DFT results

[DFT-PBE] PTa in P-6m2, hexagonal, biaxially strained by +2.4% in the (0001) plane, cell otherwise fixed: mean distance to the nearest neighbour = 2.576 Å, shortest distance from P to its first shell of neighbours = 2.576 Å, longest distance from P to its first shell of neighbours = 2.576 Å
[DFT-PBEsol] Ni3Si5Sb in P3m1, on the lattice of Ni3Si5As: mean distance to the nearest neighbour = 2.285 Å, mean distance from the Sb site to its 10 nearest neighbours = 2.766 Å